DFT results

LuRbSe₂ [R3̄m] | r²SCAN+rVV10 | ΔH_f: -1.97 eV atom⁻¹
Ga₂CdSeS₃ [P2] | HSE06+D3 | ΔH_f: -0.80 eV atom⁻¹